Calculated properties

r2SCAN predicts that the neutral N interstitial (N_i) in intermetallic MgAuCu2 (P4/mmm, No. 123) (32-atom supercell) has a density of states within about 0.4 eV of the Fermi level of 0.305 states/eV per atom.
PET-MAD-S 1.6 (machine-learned potential) predicts that Fr2Se3 (francium selenide) (Cmc2_1, No. 36) has a bulk modulus of 9 GPa.
r2SCAN gives Gd2CuPtAl8Ge4 (C2/m, No. 12) a formation energy of -0.58 eV per atom.
TPSS gives the (110) surface of Rb2PtH6 (Fm-3m) (6.0 Å film) an ionization energy of 5.51 eV.
LDA gives a Pt substitutional on Pb (PtPb) in PbO2 (lead oxide) (Pnma, No. 62) (1-in-8 replacement) (remark: doubtful: the average over energy may be far from the value at the Fermi level itself, and can even change the other way) a density of states within about 0.4 eV of the Fermi level of 0.285 states/eV per atom.
HSE06 gives intermetallic ScZrRuIr (F-43m, No. 216) (remark: doubtful) a mean Fermi velocity of 4.203 10⁵ m/s.
MS-PBEl predicts that a (111)-oriented intermetallic TiRh3 surface (Pm-3m, No. 221) (slab thickness = 11.0 Å) (remark: doubtful: it includes the strain energy of another functional's geometry) has a surface energy of 2.37 J/m².
LDA predicts that a (001) slab of CdAs2 (cadmium arsenide) (P2_1/c, No. 14) (slab thickness = 8.2 Å) (remark: doubtful: it includes the strain energy of another functional's geometry) has a surface energy of 0.50 J/m².
MACE-MPA-0 (machine-learned potential) gives intermetallic Ni3Ag3Sn2 (R-3m, No. 166) a formation energy of -0.01 eV per atom.
PBEsol predicts that a (101)-oriented intermetallic IrPt4Ni5 surface (P4/mmm, No. 123) (slab thickness = 10.6 Å) has a work function of 5.11 eV.
PBEsol gives SrCaRuH6 (strontium calcium ruthenium hydride) (F-43m, No. 216) a shear modulus (Hill average) of 36.60 GPa, a Young's modulus (Hill average) of 90.20 GPa, a highest zone-centre vibration of the computed cell of 1797 cm⁻¹, an energy of mixing from Sr2RuH6 and Ca2RuH6 in the Fm-3m structure of 10.99 meV/atom, a Poisson's ratio (Hill average) of 0.232 and a longitudinal speed of sound in a polycrystal of 5.149 km/s.
r2SCAN predicts that a Cd substitutional on Al (CdAl) (site 2 of 5) in Ga3Al5PAs7 (Pm, No. 6) (20% Cd doping) has a lattice constant a of 9.878 Å, a lattice constant b of 4.009 Å, a lattice constant c of 9.879 Å, a mean distance from the doped site to its 4 nearest neighbours of 2.578 Å and a change in volume per atom of 2.582 %.
LDA gives the (010) surface of Au3In5Sb (Imm2) (13.9 Å film) a theoretical band gap of 0.00 eV.
HSE06 gives a Cl substitutional on O (ClO) in Cs2Rb2OBr2 (I4/mmm, No. 139) (1-in-5 replacement) a theoretical widest gap near the Fermi level of 2.010 eV and a theoretical gap between filled and empty levels of 0.000 eV.
r2SCAN predicts that the neutral H interstitial (H_i) in Zr4GaSb (zirconium gallium antimonide) (P4/mcc, No. 124) (24-atom supercell) has a largest shift of a host atom of 0.057 Å.
r2SCAN gives RaIrPtSe4O2 (C2) (remark: doubtful: the cell and its end members may not have kept one structure) an energy of mixing from RaIrPtO6 and RaIrPtSe6 in the P312 structure of 12.28 meV/atom.
PBEsol+DMFT gives Rh3Co4 (Imm2) a largest lasting moment of a d shell in the paramagnet of 0.802 μB, a largest instantaneous moment of a d shell of 1.666 μB and a mass enhancement of the quasiparticles of 2.017.
r2SCAN predicts that a Fe substitutional on Mo (FeMo) in intermetallic TiNbMo2 (P4/mmm, No. 123) (1-in-16 replacement) has a substitution energy of 0.24 eV.
r2SCAN predicts that Ag4Cu (C2/m) has a density of states within about 0.2 eV of the Fermi level of 0.253 states/eV per atom.
PBEsol gives intermetallic LaYCo2 (Amm2, No. 38) a lattice constant a of 3.858 Å, a lattice constant b of 3.985 Å and a lattice constant c of 10.47 Å.
vdW-DF3-opt2 predicts that the (11-20) surface of NiAgCu2 (R-3m) (6.6 Å film) has a theoretical band gap of 0.00 eV.
SevenNet-0 (machine-learned potential) predicts that CsRu2P2 (I4/mmm) has a shear modulus (Hill average) of 18.62 GPa, a Young's modulus (Hill average) of 49.68 GPa, an elastic constant C11 of 112.4 GPa, an elastic constant C12 of 71.74 GPa, an elastic constant C13 of 21.80 GPa and an elastic constant C33 of 52.80 GPa.
evGW@r2SCAN gives SbPS (P1) a theoretical band gap of 1.94 eV.
r2SCAN gives a (11-20)-oriented intermetallic HfCuZn surface (P-6m2, No. 187) (slab thickness = 10.7 Å) a work function of 4.47 eV.